First-principles data

In5Sn6 (C2/m), (110) surface, 10.8 Å film by HSE → calculated band gap E_g 0.0 eV
La2Fe3 (P-3m1), (10-10) surface, 7.0 Å film by HSE → calculated band gap E_g 0.0 eV
Mg2Rh (Cmcm), (110) face, 12.4 Å film by WC → calculated band gap E_g 0.0 eV
ZrNbN (P4/nmm), (101) face, 9.1 Å film by HSE12s → calculated band gap E_g 0.0 eV
MoSeTe (Pnnm), 2D sheet, 1 layer by HSEsol → calculated band gap E_g 1.8 eV
SrHSBr (P6_3mc) by LDA → calculated band gap E_g 3.6 eV
Ti4W (P2_1/m), (010) face, 9.1 Å film by HSE → calculated band gap E_g 0.0 eV
SrGaBi (Pnma), (010) face, 9.7 Å film by HSE → calculated band gap E_g 0.2 eV
AlB3PSb2As (Pm) by optPBE-vdW → calculated band gap E_g 0.0 eV
HfRhPdSn (F-43m) by r2SCAN+SOC → calculated band gap E_g 0.0 eV
Sc3CP (Cmcm), (110) face, 13.3 Å film by r²SCAN → calculated band gap E_g 0.0 eV
FrVTe2 (C2/c) by v2-sregTM (remark: doubtful: the gap is so narrow that the bands may be crossed or inverted) → calculated band gap E_g 0.1 eV
Ag4CuIn (P3m1), (11-20) surface, 7.3 Å film by GGA-PBEsol → calculated band gap E_g 0.0 eV
La2NiAu2 (C2/m), (010) face, 4.0 Å film by HSE → calculated band gap E_g 0.0 eV
SrAg2GeS4 (Pmn2_1), (110) face, 10.6 Å film by HSEsol → calculated band gap E_g 2.6 eV; vs experiment: bulk SrAg2GeS4 (tetragonal): band gap 1.73 eV
SrMoF6 (Fm-3m), (001) face, 13.0 Å film by HSE (remark: doubtful) → calculated band gap E_g 1.0 eV